First-principles data

compound, symmetry, system, theory, remark, result, experiment
2H-Au, -, -, GGA-PBE, -, average vF 12.45 10⁵ m/s; isotropic shear modulus μ (Hill approximation) 22.94 GPa; modulus of elasticity (Hill average) 65.19 GPa, "Au (Fm-3m): shear modulus = 28 GPa (hard); Au (fcc, Fm-3m): Young's modulus = 79 GPa"
trigonal GaInCu2O4, P-3m1, -, GGA-PBEsol, -, cell volume per atom 12 A^3/atom, -
GaAl2In3Se4Te2, -, "isolated sheet, uniaxial strain of +3% parallel to the shortest primitive vector", PBE+D4, -, calculated band-gap energy 1.5 eV, -
half-Heusler BiPdY, -, -, GGA-PBEsol, without LO-TO splitting, top zone-centre optical mode 163 cm-1, -
rhombohedral TaBiCd2O6, R-3, -2% (0001) biaxial strain, GGA-PBE, -, cell volume per atom 14 A^3/atom, -
orthorhombic Pt3Pd3CoMn, Pmm2, -, SevenNet-l3i5 (machine-learned potential), -, isotropic shear modulus μ (Hill approximation) 74.75 GPa; modulus of elasticity (Hill average) 198.2 GPa; VRH Poisson's ratio 0.326; polycrystalline longitudinal sound velocity 4.527 km/s; polycrystalline shear wave velocity 2.301 km/s; θD^el 311.5 K, -
Nb5Mn5Si6, P31m, at 2 GPa, r²SCAN, doubtful, cell volume per atom 15 A^3/atom, -
CuTaS3, Pnma, "+2.4% biaxial strain in the (001) plane, other dimensions held", GGA-PBEsol, -, mean distance to the closest neighbouring atom 2.278 Å; minimum distance from S to its nearest neighbors 2.263 Å; distance from S to its farthest first-shell neighbor 2.706 Å, -
pyrochlore TaAgO3, Fd-3m, +2.4% (110) biaxial strain, r²SCAN, doubtful, E_strained − E_unstrained 13.19 meV atom⁻¹, -
W2MoO9, Cmmm, -, GGA-PBEsol, -, lattice constant a 7.407 Å; cell length b 12.80 Å; c lattice constant 3.803 Å; theoretical density 5.598 g/cm^3; mean distance to the closest neighbouring atom 1.901 Å; minimum distance from Mo to its nearest neighbors 1.897 Å, -
V3O4, Fd-3m, +2.4% biaxial strain in the (001) plane, DFT-LDA, -, magnetic moment per atom 0.5 μ_B/atom, -
orthorhombic Mg2Ca2OF6, Pmmn, +1% (001) biaxial strain, PBE+D3(BJ), -, CBM effective mass 0.50 mₑ, -